Simulation summary

Within DFT (r2SCAN), BaRh₂(P₂O₇)₂ in P1̄, #2 is found to have a Ba 5p PDOS per atom integrated over occupied states of 6.0, an occupied Ba 5p band centre relative to the VBM of -11.65 eV, a Rh 4d PDOS per atom integrated over occupied states of 7.2, an occupied Rh 4d band centre relative to the VBM of -2.05 eV, a P 3p PDOS per atom integrated over occupied states of 1.1 and an occupied P 3p band centre relative to the VBM of -6.81 eV.
Within DFT (r2SCAN), CsRb₂Sn₂F₇ in C2/m, #12 is found to have an electron effective mass in a direction tilted 3 degrees from the c axis of 0.53 m_e, an electron effective mass m_e* along the b direction of 0.93 m_e and an electron mass in a direction 3° away from the perpendicular to the b–c plane of 1.0 m_e.
γ-brass Cu₅Zn₈ was studied in DFT (r2SCAN), where its formation energy from the elements equals -0.1 eV atom⁻¹. In experiments on Cu5Zn8 (I-43m), the formation enthalpy is -158 kJ/mol (298 K).
Na₂Tm₂US₆ in C2/m, #12 was studied in DFT (r2SCAN), where its hole mass along the b-axis equals 28 m_e and its hole band mass in a direction inclined at 2° to [100] equals 47 m_e.
C₁₄H₃₀CuN₈O₂S₂ in P1̄, #2 was studied in r²SCAN+rVV10, where its magnetization M equals 0.0 Bohr magnetons per atom.
Within DFT (r2SCAN), Sc₃TaIr₄ in I4/mmm, #139 is found to have a Sc 3d PDOS per atom integrated over occupied states of 1.9, a band center ε_3d − E_F of occupied Sc states of -3.33 eV, a Ta 5d PDOS per atom integrated over occupied states of 3.8, a band center ε_5d − E_F of occupied Ta states of -3.88 eV, an Ir 5d PDOS per atom integrated over occupied states of 8.0 and a band center ε_5d − E_F of occupied Ir states of -3.49 eV.
Within DFT (r2SCAN), Zr₃ZnIn in P2₁/m, #11 (remark: metallic, and in good metals electrons carry most of the heat) is found to have a K/μ of 3.36, a longitudinal sound velocity v_L of 4.51 km/s, a shear sound velocity of 2.08 km/s, an average acoustic velocity of 2.35 km/s, a θ_D of 253 K and a minimum lattice contribution to the thermal conductivity of 0.64 W m⁻¹ K⁻¹.
Within DFT (r2SCAN), Ni₂Rh₆Pt in C2/m, #12 is found to have a volume of 13 Å³/atom.
Sr3Ni in Pnma was studied in DFT (r2SCAN), where its N(E_F) equals 0.62 per eV per atom.
CdSnAsP in R3m, #160 was studied in hybrid DFT (HSE06), where its calculated fundamental gap including spin–orbit effects equals 0.00 eV.
Sc₂MgIn₂ in P4/mbm, #127 was studied in DFT (r2SCAN), where its N(E_F) equals 0.65 per eV per atom.
Within r²SCAN+rVV10, CsRb₂Bi in Fm3̄m, #225 is found to have a volume of 45 Å³/atom.